1. trigonal Cd3ZnSe2Te2 in P3m1: HSE06@PBE theoretical smallest direct gap 0.923 eV
2. monoclinic LuVMo2 in P2/m: PBEsol density of states within about 0.2 eV of the Fermi level 1.010 states/eV per atom, mean Fermi velocity 3.655 10⁵ m/s
3. monoclinic In5GaPAs5 in Cm: PBEsol theoretical band gap 0.0 eV
4. orthorhombic SrCa2V2O7 in Cmcm: PBE+U lattice constant a 18.99 Å, lattice constant b 5.615 Å, lattice constant c 5.556 Å
5. Cu in Fm-3m: PBEsol (remark: doubtful) bulk modulus 175 GPa [experiment: bulk modulus = 140 GPa (cold-drawn)]
6. Pt2CoNiSi8 in R3m: RPBE (remark: doubtful: it includes the strain energy of another functional's geometry) formation energy -0.4 eV/atom
7. orthorhombic SrCl2 in Pnnm: PBEsol formation energy -2.5 eV/atom [experiment: SrCl2 (Fm-3m): formation enthalpy = -829 kJ/mol (298 K)]
8. monoclinic Zr5TiN6 in C2/m, uniaxially strained by +4.5% along [001]: LDA density of states within about 0.4 eV of the Fermi level 0.349 states/eV per atom, energy relative to the unstrained cell 25.55 meV/atom, uniaxial stress, positive in tension 16.20 GPa
9. monoclinic CdSbSe3 in C2/m: PBE+D3(BJ) formation energy -0.2 eV/atom
10. orthorhombic BaSrCu2O4 in Amm2: PBEsol (remark: doubtful: it includes the strain energy of another functional's geometry) formation energy -1.7 eV/atom
11. InGa3Sb4 in R3m: MACE-MPA-0 (machine-learned potential) lowest optical phonon at the zone centre (negative if imaginary) 33.92 cm⁻¹
12. LaNiCu12 in Fm-3c: PBE magnetic moment 0.0 μB/atom
13. cubic AuScZn2 in Fm-3m: PBE volume 17 Å³/atom
14. MoRuN in I-4m2, at 12 GPa: r2SCAN theoretical band gap 0.0 eV
15. trigonal CoRhAsBi in P3m1: PET-OMat-S (machine-learned potential) elastic constant C44 48.54 GPa, Poisson's ratio (Hill average) 0.382, longitudinal speed of sound in a polycrystal 3.965 km/s, transverse speed of sound in a polycrystal 1.736 km/s, elastic Debye temperature 223.6 K
16. cubic Ba2TiPbO6 in Fm-3m: PBE electron effective mass 0.37 m_e